Computed values

[GGA-PBEsol] Ca-doped polar orthorhombic Hf₀.₅Zr₀.₅O₂ (Pca2₁) with Ca on 6.25% of cation sites and charge-compensating vacancies on 3.12% of O sites, (001) thin film, in-plane biaxial strain 0%, one Hf₁₅Zr₁₅Ca₂O₆₂ quasirandom supercell, homogeneous ferroelectric switching along the Pbcm path in which O²⁻ penetrates the cation planes (remark: not checked against measurements): transition-state energy for polarization switching, relative to the initial polar state = 144.6 meV per formula unit, energy difference between the reversed and initial states at fixed dopant positions = 1.1 meV per formula unit, P_s = ΔP/2 along the c axis = 63.9 μC/cm²
[rev-vdW-DF2] Si-terminated HfSi(210) slab with SiClF adsorbed (bulk axes b < c < a): q_ads (Bader) = -0.53 e, ΔΦ upon adsorption (1 adsorbate per 1.07 nm²) = 0.38 eV, highest adsorbate normal-mode frequency (harmonic approximation) = 807 1/cm
[DD-PBE0 on HSE06 geometries] 4H-SiC, pair made of Sc at the Si position and a Si-on-C antisite defect, 4H polytype, charge 0, spin 1/2, on the quasi-cubic site of C and the quasi-cubic site of Si, about C3v symmetry, nucleus: Si with 4 C at 1.90 Å, 3.22 Å from the atom with the most spin (remark: the isotropic part lacks core polarization): isotropic hyperfine constant a(²⁹Si) = -26.0 MHz, axial component b of the ²⁹Si hyperfine tensor (A∥ = a + 2b) = -0.36 MHz
[r2SCAN meta-GGA] one excess Pd atom in hydrogenated a-SiN at 20 at.% H, q = 0, cell-to-cell mean (remark: the glass is a bond-switching model; the guest binds to a flaw of the glass in some cells): Bader charge on the palladium (Pd) atom before migration = -0.25 e, net spin moment at the start of migration = 0.0 μ_B, nearest-neighbour distance of Pd in the initial state of migration = 1.76 Å, distortion energy of the amorphous matrix in the initial state of migration = 2.15 eV
[LAK on r2SCAN geometries] amorphous In-Ga-Zn oxide (In:Ga:Zn = 2:3:1), Zn atom (bonded to 4 O; 3.25 Å from the defect) at an O vacancy holding one H (charge +1; as H on metal; the missing O was bonded to 3 In; nearest metals In at 2.0 Å, In at 2.1 Å, In at 2.4 Å, Ga at 3.1 Å and Zn at 3.3 Å) (remark: such values missed their lab check; a learned potential made the glass): ⁶⁷Zn quadrupolar coupling constant C_Q = 26.8 MHz
[HSE06+D3(BJ)] V_O carrying 2 extra H atoms near the amorphous Al₂O₃/single-layer WSe₂ interface, 1.7 Å into the a-Al₂O₃ from interface 1 (remark: one site in one model): M_tot (spin) for charge state 0 = 0.00 μ_B
[HSE06 hybrid DFT] zinc-blende InSb (F4̄3m), Sr at the In position: nearest-neighbor Sr-Sb distance (charge state 0) = 3.10 Å, off-center displacement of Sr (charge state 0) = 1.20 Å, nearest-neighbor Sr-Sb distance (charge state -1) = 3.07 Å, off-center displacement of Sr (charge state -1) = 2.23 Å
[GGA-PBEsol] 2D PbGeSSe sheet with the SnS prototype structure, Ge and S on the upper face and Pb and Se on the lower face, paraelectric reference structure, own optimized lattice constants (remark: not checked against measurements): relative energy E_rel with the polar configuration as reference = 180.86 meV per 4-atom cell
[HISS] interstitial C near the interface of nitrided SiO2 on the polar faces of 4H-SiC, 0.6 Å into the amorphous SiO2 from interface 2, the C face, (000-1), of 4H-SiC against nitrided SiO2, bonded to 1 N + 1 O + 1 Si at charge +2, bonded to 1 N + 1 O + 2 Si at charge -2 (remark: one site in one model; one charge is only metastable; includes a wider rearrangement of the stack; the same calculation in HSE06 missed its lab check): thermodynamic charge-state transition energy (-1/-2) measured from the valence band top of 4H-SiC = 4.26 eV
[r2SCAN meta-GGA] rhombohedral BaTiO3 (R3m), vanadium (V, which isn't a vacancy) on Ti's site: μ_V in the PAW sphere at defect charge state q = -2 = 2.15 μ_B
[harmonic transition-state theory on rev-vdW-DF2] the reaction MoCp2Cl2* → Mo(cyclo[CCHCHCHCH])CpCl2* + H* on Mo(110) precovered with 5.7 CH3 per nm², 1.75 nm² cell (remark: this method missed its lab check on clean surfaces' barriers; an adsorbed state may be short-lived; may be too fast, as any rise to the separated fragments isn't counted): 200 °C forward rate constant, log10(k/s⁻¹) = 11.7, 300 °C forward rate constant, log10(k/s⁻¹) = 12.0, 400 °C forward rate constant, log10(k/s⁻¹) = 12.2
[r2SCAN+rVV10] layered hexagonal ZnO, held flat, with Ga substituted on 4.17% of cation sites and 2.08% of cation sites left vacant for charge compensation, 0 GPa, Zn₄₅Ga₂O₄₈ quasirandom supercell, single configuration: average volume per cation = 22.33 Å3, c/a ratio = 1.301